First-principles data

orthorhombic uranium borocarbide [Cmcm] by DFT (PBEsol) -> lowest optical phonon frequency at Γ (imaginary shown as negative) 129.8 cm⁻¹
tetragonal Fe₃Rh₂ [P4/mmm] by DFT (PBEsol) -> lowest optical phonon frequency at Γ (imaginary shown as negative) 74.83 cm⁻¹
gamma-titanium aluminide, uniaxial [110] strain of +2.25%, laterally clamped by DFT (PBEsol) -> lowest optical phonon frequency at Γ (imaginary shown as negative) 258.0 cm⁻¹
antiperovskite La₃InN [Pm3̄m], +3% equibiaxial strain in (001) by PET-OMat-S (machine-learned potential) -> lowest optical phonon frequency at Γ (imaginary shown as negative) 69.61 cm⁻¹